Simulation summary

Formula & Symmetry & Theory & Decomposition energy (negative if stable) [meV per atom] \\
\hline
Fe1 Ni2 O6 Sb1 & R3, rhombohedral & r2SCAN+U & 32 \\
H7 K3 O17 S4 & P1, triclinic & r2SCAN+rVV10 & 13 \\
Nb1 O4 Tb1 & C2/m, monoclinic & DFT (r2SCAN) & 129 \\
Fe1 S2 Tl1 & I-42d, tetragonal & DFT (r2SCAN) & 43 \\
MnIn2GaO6 & R3m & DFT (r2SCAN) & 21 \\
Cs3KHgSe3 & P31c & r2SCAN+rVV10 & 37 \\
K2 Ni1 P2 & Cmcm, orthorhombic & DFT (r2SCAN) & -48 \\
B2 O6 U1 & C2/c, monoclinic & r2SCAN+rVV10 & -12 \\